europium telluride (EuTe) (Fm-3m), -1% uniaxial strain along [111] / PBEsol (remark: doubtful) / DOS within ~0.2 eV of EF: 0.732 states/eV per atom / spin polarization around the Fermi energy: 83.22 %
TaSbO5 (P1), P1 order with 67% unlike pairs / PBE0 / calculated electronic band gap: 4.32 eV
In3AlO6 (R3) / PBEsol / conduction-band effective mass: 0.20 m_e
MgZnS2 (R-3m), on the lattice of MgZnSe2 / r2SCAN / calculated minimum direct band gap: 1.753 eV
InAlO3 (I4/mcm) / MS2 / calculated minimum direct band gap: 0.848 eV
Pt3SSe5 (P3m1) / PBE+D3(BJ) / average volume per atom: 19.3 Å^3/atom
RhCoAl2 (P4/mmm) / SevenNet-0 (machine-learned potential) / average volume per atom: 12.7 Å^3/atom
TiWS2Se2, isolated sheet / GFN1-xTB (tight binding) / DOS within ~0.2 eV of EF: 0.394 states/eV per atom
YBiAl2O6 (I-42m) / PBEsol (remark: doubtful) / direction-averaged hole mass mh (harmonic mean): 1.459 m_e
Cr3RuCN3 (P3m1), on the lattice of Mo3RuCN3 / PBE / DOS within ~0.2 eV of EF: 0.586 states/eV per atom / spin polarization around the Fermi energy: 8.37 % / maximum local spin moment: 2.034 Bohr magnetons
B5AlN6 (R3) / PBEsol / average volume per atom: 6.6 Å^3/atom
Pb3CGe2 (P3m1) / PW91 / average volume per atom: 28.9 Å^3/atom